Calculations on interstitial C at the asymmetric Σ51 (1 $\bar{4}$ 0)/($\bar{1}$0 $\bar{2}$ 7) GB (48.9°) in bcc Mo (site ranked 50 of 123 from the most stable by a learned potential, 0.81 solute atoms per nm²) with LAK + Landauer transport (remark: the same calculation in r2SCAN missed its lab check on pure metals' clean boundaries) yield an excess specific resistance relative to the clean boundary of 0.031 fΩ m², a specific resistance of 1.10 fΩ m², a mean probability of electron backscattering into the (1 $\bar{4}$ 0) grain for incidence from that grain of 57.2 %, a mean probability of electron backscattering into the ($\bar{1}$0 $\bar{2}$ 7) grain for incidence from that grain of 55.1 % and a specific Landauer conductance (per unit area) of 0.5120 ×10¹⁵ S/m².